Simulation summary

[GGA-PBEsol] niobium at the Σ11 (113)[11̄0] symmetric tilt boundary of body-centered cubic Mo, solute coverage of one atom per 0.99 nm² (remark: only its sign in r2SCAN was checked against measurements): Rice-Wang change in the work of separation per solute atom (negative if embrittling) (solute at its most stable site on either fracture surface) = 0.39 eV
[RPBE] Si at the coincidence interface of Ru(0001) with bcc Ta(110), one solute atom per 0.76 nm², with Ta strained 0.2% and -1.8% to fit a 6:5 surface-cell match at 19.5° rotation (remark: the same calculation in r2SCAN missed its lab check; an idealized interface, with no sites tried inside the Ta; the conductor would break within itself first): Rice-Wang change in the work of separation per solute atom (negative if embrittling) (solute on the Ta fracture surface) = 0.19 eV
[RPBE] Al at a Σ = 13 (314̄0)[0001] symmetric tilt GB in hexagonal close-packed Ru, solute coverage of one atom per 0.83 nm² (remark: only its sign in r2SCAN was checked against measurements; the host has moments that may be an artifact): Rice-Wang change in the work of separation per solute atom (negative if embrittling) (solute at its most stable site on either fracture surface) = -0.59 eV
[r²SCAN] interfacial H at coincident Rh(111)/TiN(001), 1.00 nm² of interface per solute atom, surface cell ratio 16:11, relative rotation 4.3°, residual TiN strain 2.4% / -0.8% (remark: this method missed its lab check; an idealized interface, with no sites tried inside the TiN; the host has moments that may be an artifact): Rice-Wang change in the work of separation per solute atom (negative if embrittling) (solute on the TiN fracture surface) = 0.19 eV, change in the work of separation per area (solute on the TiN fracture surface) = 0.03 J/m²
[r²SCAN] P substituting for Ni at the coincidence interface of NiAl(110) with Si-terminated 3C-SiC(111), one solute atom per 1.16 nm², matched at 10:14 surface cells, rotated by 10.9°, SiC strained by 1.4% and -0.6% (remark: this method missed its lab check; an idealized interface, with no sites tried inside the SiC; includes a transfer of charge that parted faces wouldn't have): Rice-Wang change in the work of separation per solute atom (negative if embrittling) (solute on the SiC fracture surface) = -1.72 eV, change in the work of separation per area (solute on the SiC fracture surface) = -0.24 J/m²
[RPBE] manganese impurity at the CSL Σ9 (114)[11̄0] symmetric tilt boundary in fcc rhodium, solute coverage of one atom per 1.23 nm² (remark: only its sign in r2SCAN was checked against measurements; the fracture surfaces are metastable): Rice-Wang change in the work of separation per solute atom (negative if embrittling) (solute at its most stable site on either fracture surface) = 0.01 eV
[RPBE] S substituting for Al at the coincidence interface of Al-terminated θ-CuAl2(001) with TiN(001), 0.72 nm² of interface per solute atom, surface cell ratio 1:4, relative rotation 0°, residual TiN strain 0.3% / 0.3% (remark: the same calculation in r2SCAN missed its lab check; an idealized interface, with no sites tried inside the TiN): Rice-Wang change in the work of separation per solute atom (negative if embrittling) (solute on the TiN fracture surface) = -0.16 eV
[GGA-PBEsol] Al₃Sc(111)/N-terminated TiN(111) coincidence interface with an interstitial F atom, 0.87 nm² of interface per solute atom, surface cell ratio 1:4, relative rotation 0°, residual TiN strain -3.4% / -3.4% (remark: the same calculation in r2SCAN missed its lab check; an idealized interface, with no sites tried inside the TiN; the fracture surfaces are metastable; the conductor would break within itself first): Rice-Wang change in the work of separation per solute atom (negative if embrittling) (solute on the TiN fracture surface) = -0.70 eV